RPBE//rev-vdW-DF2 run on Ti(NH3)I* → Ti(NH2)(HI)* on N/Ti-terminated TiN(100) (remark: this method puts whole depositions too far uphill) finished: reaction energy for separately adsorbed reactants and products = 1.37 eV
B2GP-PLYP-D3(BJ)//ωB97X-D3(BJ) run on reaction InFCl2(g) + e⁻ → InFCl⁺(g) + Cl(g) + 2e⁻ (remark: not checked against measurements) finished: thermochemical threshold E_th(0 K) = 12.11 eV
HSE06 run on polar orthorhombic (Pca21) ZrO2 with In on 12.5% of the cation sites and Nb on 12.5% of the cation sites, stress-free, one quasi-random Zr24In4Nb4O64 cell finished: mean static k value at fixed strain = 27.1, long-axis (a) static dielectric constant, strain-clamped = 21.4, clamped static relative permittivity along b = 29.7, static dielectric constant along the polar c axis at fixed strain = 30.1
r²SCAN ΔSCF run on amorphous InGaZnO4 of low density (5.24 g/cm³), In atom (with a share of the trapped electrons; neighbours O at 2.11, 2.12, 2.15 and 2.42 Å; nearest metal Zn at 2.73 Å; 1.71 Å from the defect) at an O vacancy (charge 0; the missing O was bonded to 2 In and 2 Zn; nearest metals In at 1.7 Å, Zn at 1.9 Å, In at 2.1 Å, Zn at 2.1 Å and Ga at 3.4 Å) (remark: not checked against measurements; a learned potential made the glass) finished: In 3d core-level shift (CLS) from the mean In binding energy in the pristine film = -0.70 eV
ωB97M-V//ωB97X-D3(BJ) run on gaseous NiMe2⁺, cation of: dimethylnickel finished: spin multiplicity of the ground state = 2
transition-state theory on HSE06-D3(BJ)//r²SCAN+rVV10 run on amorphous SiO2 with 4.1 OH per 100 Å² of surface, reaction O-H* + MoOCl4 → O-MoOCl3* + HCl at a full inhibitor layer of ethanol (bound by EtOH + OH* → C2H5O* + H2O; 3.4 per nm²), 1.45 nm² surface unit cell, gas-phase pressure of 10 Pa (remark: not checked against measurements; one patch of a glass that a learned potential made; the slab has a lower form; with estimated vibrations) finished: decadic logarithm of the rate coefficient in s⁻¹ for reaction out of the adsorbed state at 400 °C = -2.7
r²SCAN with semicore states run on a-InGaZnO (In:Ga:Zn = 1:3:2), O atom (bonded to 2 In and 1 Ga at 1.80 to 2.24 Å), no defects, quench #4 (remark: such values missed their lab check; a learned potential made the glass) finished: oxygen-17 quadrupolar coupling C_Q = 5.38 MHz
ωB97M-V/SMD//B3LYP-D4 run on the aqueous cleavage of the Si-Si bond of SiH-Si across the dimer of a nine-atom cage cut from Si(100) and capped with H (a cluster model of silicon) by OH⁻, 3 further explicit waters, etchant at 1 mol/L, associative path (remark: this method missed its lab check; the change with temperature is unreliable) finished: largest free energy barrier at 80 °C measured from the reactants or any preceding minimum = 59.3 kJ/mol, common logarithm of the transition-state theory (TST) rate per bond per second in 1 molar etchant at 80 °C = 4.1
HSE06-D3//r²SCAN+rVV10 run on NH3 adsorbed on aminated monoclinic HfO2(001), with 3.8 bridging NH2 and 3.8 bridging OH per nm², intact molecule, surface coverage 0.95 nm^-2 (remark: not checked against measurements; the surface is metastable, as it has a lower form) finished: adsorption energy E_ads (negative = exothermic) = -0.91 eV
RPBE//rev-vdW-DF2 run on SiFI adsorbate on CoSi2(111), Si-terminated (remark: the same calculation in rev-vdW-DF2 missed its lab check) finished: ΔE_form (ref. HF(g), SiH4(g), HI(g), H2(g)) = -2.02 eV
DD-PBE0 on HSE06 geometries run on bixbyite In2O3, In-site Ca, charge state 0, total spin 1/2, In site with CN = 6 (avg. In–O 2.18 Å), point group ≈ C1 (remark: a lower, rearranged state exists) finished: net spin magnetization summed over all Ca sites = 0.00 electrons, net spin magnetization summed over all In sites = -0.03 electrons, net spin magnetization summed over all O sites = 1.03 electrons
ωB97M-V//ωB97X-D3(BJ) run on the gas-phase dissociation triaz⁺ → CH3CHNNNCH(CH3)2⁺ + CH3, parent molecule: the neutral radical of the 1,3-diisopropyltriazenido ligand (remark: not checked against measurements) finished: 0 K dissociation energy = 2.65 eV
r2SCAN run on Ta (Im-3m), pure shear stress on the (001) plane in the [100] direction finished: G (small strain) = 73 GPa
PBEsol + Boltzmann transport with a constant mean free path run on L10 TiGa (P4/mmm), r2SCAN structure (remark: not checked against measurements) finished: relative resistivity change in a transverse magnetic field (orbital effect, averaged over three axes, B times mean free path of 100 T nm) = 0.57 %, relative resistivity change in a transverse magnetic field (orbital effect, averaged over three axes, B times mean free path of 1000 T nm) = 20 %, orbital Δρ/ρ (B ∥ I, three-axis average, Bℓ = 100 T nm) = 0.31 %, orbital Δρ/ρ (B ∥ I, three-axis average, Bℓ = 1000 T nm) = 8.6 %
transition-state theory on optB88-vdW//r²SCAN+rVV10 run on clean Ru(0001), reaction Hf(OtBu)4 → C16H35HfO4* + H* (by C-H scission; Hf(OtBu)4 = tetrakis(tert-butoxo)hafnium) at a full inhibitor layer of butylphosphonic acid (bound by BuPO3H2 → PC4H10O3* + ½ H2; 5.7 per nm²), 1.57 nm² surface unit cell, gas-phase pressure of 10 Pa (remark: not checked against measurements; a surface atom is drawn up, over an unknown barrier; from a constrained structure, not a true saddle; its electronic state is in doubt; the reference layer relaxed to a lower form; with estimated vibrations) finished: decadic logarithm of the rate coefficient in s⁻¹ for reaction out of the adsorbed state at 250 °C = -72.5
RPBE on rescaled rev-vdW-DF2 geometries run on substitutional C at a site 2.1 Å below the Mo(110) surface, C moves off-site on relaxation (remark: the same calculation in rev-vdW-DF2 missed its lab check on pure metals; a host atom moved far off its site) finished: energy cost of replacing one molybdenum atom by carbon, relative to gaseous CH4 less 2 H2 and to solid molybdenum = 3.45 eV, segregation energy ΔE_seg referenced to a like site 4.4 Å beneath the surface (negative values favour this site) = -0.51 eV